crystal & space group & system & functional & resistivity at 300 K [μΩ cm] \\
\hline
tetragonal ZrNi$_{2}$Cu & I4/mmm & - & DFT-PBEsol & 13.1 \\
cubic ordered W$_{0.75}$Mo$_{0.25}$ & Fm$\bar{3}$m & - & DFT-PBEsol & 5.8 \\
tetragonal Ba$_{2}$MgAl$_{7}$ & P$\bar{4}$m2 & fixed Ba$_{2}$ZnAl$_{7}$ cell & DFT-r2SCAN & 22.9 \\
MoTi5C4Si2 & P3m1 & - & DFT-r2SCAN & 28.7 \\